Simulation summary

hydroxylated α-cristobalite SiO2(101) (single silanols, 4.9 OH/nm²), reaction O-SiH2(NHtBu)* + MeOH → O-SiH2(OMe)* + tBuNH2 (co-reactant's ligand exchange; following O-H* + SiH2(NHtBu)2 → O-SiH2(NHtBu)* + tBuNH2; the grafted Si is bonded to one O of the surface), computational cell spanning 1.63 nm^2 by HSE06-D3(BJ)//r2SCAN+rVV10 with a CCSD(T) cluster correction (remark: r2SCAN+rVV10 missed its lab check on barriers; a higher saddle may lie on the way; the by-product is still bonded; the saddle covers only part of the step) => transition-state energy relative to the adsorbed products 0.22 eV
hydroxylated monoclinic HfO2 (001) facet with 7.6 μ-OH groups per nm², C atom (in C9H21O3Ti; bonded to 3 H and C; one of 6 alike) of the adsorbed product of the step O-H* + Ti(OiPr)4 → O-Ti(OiPr)3* + iPrOH, surface coverage 0.95 nm⁻² by r2SCAN on r2SCAN+rVV10 geometries (remark: the product may have lower forms) => ground-state QTAIM charge of C -0.02 e, atoms-in-molecules (AIM) charge on C with the core vacancy present and its charge counted -1.13 e, screening electrons gained by the adsorbate with the core hole (Bader count, which overstates charge transfer) 0.12, difference between the highest and lowest initial-state C 1s shifts of like atoms 0.42 eV